Simulation summary

1. Hf6MnZn5 [Immm], neutral Hf-on-Zn antisite (Hf_Zn) (next to 8 Hf), 24-atom supercell, elemental reference states: PET-OMat-S (machine-learned potential) formation energy 1.44 eV
2. ScCu9Al2 [C2/m], neutral Cu vacancy (V_Cu) (6-fold site), 36-atom supercell, elemental reference states: hybrid DFT (HSE06) (remark: doubtful: it includes the strain energy of another functional's geometry) formation energy -0.37 eV
3. Ga2Al5P4As3 [P1], neutral interstitial H (H_i), 28-atom supercell, elemental reference states: DFT (PBEsol) formation energy 1.66 eV
4. Zn4S3Te [Amm2], neutral Te-on-S antisite (Te_S) (site 2 of 2), 32-atom supercell, elemental reference states: hybrid DFT (HSE06) formation energy 0.80 eV
5. La3ScPd12 [P4/mmm], neutral Pd vacancy (V_Pd) (site 5 of 5), 32-atom supercell, elemental reference states: DFT (r2SCAN) formation energy 1.48 eV
6. Zr7CN6 [C2/m], neutral N vacancy (V_N) (site 1 of 3), 42-atom supercell, elemental reference states: SOGGA (remark: doubtful: it includes the strain energy of another functional's geometry) formation energy 3.36 eV
7. TaNbNi [Fmmm], neutral Ni vacancy (V_Ni), 36-atom supercell, elemental reference states: DFT (r2SCAN) formation energy 2.65 eV
8. IrPt7 [Fm-3m], neutral Ir-on-Pt antisite (next to 2 Ir and 10 Pt), 32-atom cell, Pt-rich: r²SCAN+SOC (remark: doubtful) formation energy -0.25 eV
9. CsAg3Br6 [P1], neutral Ag vacancy (6-fold site), 30-atom cell, from the pure elements: r²SCAN+D3(BJ)-ATM formation energy 1.57 eV
10. CoNi5Si6 [Pmm2], neutral Si vacancy (V_Si) (site 4 of 6), 48-atom supercell, elemental reference states: DFT (PBEsol) formation energy 2.26 eV
11. ScZnVO4 [Imma], neutral Sc-on-Zn antisite (Sc_Zn), 28-atom supercell, elemental reference states: DFT (PBEsol) formation energy -3.68 eV
12. W3MoS4Se2Te2 [P3m1], neutral S vacancy (site 4 of 4), 36-atom cell, from the pure elements: r²SCAN-L (remark: doubtful: it includes the strain energy of another functional's geometry) formation energy 3.58 eV
13. BaPtIn5 [P4/mmm], neutral Pt vacancy (V_Pt), 28-atom supercell, elemental reference states: r²SCAN+SOC formation energy 2.51 eV
14. Sr2OTe [P4/nmm], neutral O interstitial (O_i), 32-atom supercell, elemental reference states: r²SCAN+rVV10 formation energy -1.11 eV
15. Zr2MoRh [Fm-3m], neutral Mo-on-Zr antisite (Mo_Zr), 32-atom supercell, elemental reference states: DFT (PBEsol) formation energy 0.61 eV
16. AsNbO4 [P-1], neutral Nb-on-As antisite (Nb_As), 36-atom supercell, elemental reference states: SOGGA (remark: doubtful: it includes the strain energy of another functional's geometry) formation energy -0.63 eV
17. Fe4Co3Ni [R-3m], neutral Ni vacancy (V_Ni), 32-atom supercell, elemental reference states: DFT (r2SCAN) formation energy 1.28 eV
18. CuIn4MnSe8 [R3m], neutral In vacancy (V_In) (4-fold site), 28-atom supercell, elemental reference states: SevenNet-0 (machine-learned potential) formation energy 1.75 eV
19. BeAl2Te4 [I-4], neutral Be vacancy (V_Be), 35-atom supercell, elemental reference states: DFT (r2SCAN) formation energy 2.10 eV
20. Sr2MgPd3Ge4 [P-4m2], neutral Ge vacancy (V_Ge) (site 1 of 3), 30-atom supercell, elemental reference states: MACE-MPA-0 (machine-learned potential) formation energy 1.08 eV
21. Be17Ta2 [R-3m], neutral Ta vacancy (V_Ta), 38-atom host supercell, Be-rich regime: TM (remark: doubtful: it includes the strain energy of another functional's geometry) formation energy 2.19 eV
22. BaIr2PdGa4 [R-3m], neutral Ga vacancy (V_Ga) (13-fold site), 32-atom supercell, elemental reference states: DFT (r2SCAN) formation energy 1.97 eV
23. InGeI3 [Cmcm], neutral In vacancy, 30-atom cell, from the pure elements: PET-OMat-S (machine-learned potential) formation energy 0.63 eV
24. HfZrCSb [P-3m1], neutral C interstitial, 32-atom cell, from the pure elements: DFT (r2SCAN) formation energy 1.97 eV
25. Zr4RuRh [P4/mmm], neutral Zr-on-Rh antisite (Zr_Rh), 24-atom supercell, elemental reference states: AM05 (remark: doubtful: it includes the strain energy of another functional's geometry) formation energy 2.18 eV
26. LiCdPSe4 [I-4], neutral P vacancy, 35-atom cell, from the pure elements: DFT (r2SCAN) formation energy 2.85 eV
27. Zr3TiTe8 [C2/m], neutral interstitial F (F_i), 24-atom supercell, elemental reference states: PET-MAD-S 1.6 (machine-learned potential) (remark: doubtful: it includes the strain energy of another functional's geometry) formation energy -2.27 eV
28. Y8NSe3S3 [R-3m], neutral Y interstitial, 30-atom cell, from the pure elements: r²SCAN+rVV10+SOC (remark: doubtful: it includes the strain energy of another functional's geometry) formation energy 2.94 eV
29. SnGe3Si [P1], neutral Ge vacancy (V_Ge) (next to 4 Sn), 30-atom supercell, elemental reference states: PET-OMat-S (machine-learned potential) formation energy 0.67 eV
30. Ti5In3 [Cmmm], neutral In interstitial, 32-atom cell, In-rich: hybrid DFT (HSE06) (remark: doubtful: it includes the strain energy of another functional's geometry) formation energy 3.54 eV
31. Nb6FeRh [Pm-3], neutral Fe vacancy (V_Fe), 32-atom supercell, elemental reference states: PET-OMat-S (machine-learned potential) formation energy 2.63 eV
32. RbMg4P2As [P4/mmm], neutral Rb vacancy (V_Rb), 32-atom supercell, elemental reference states: DFT (PBEsol) formation energy 2.98 eV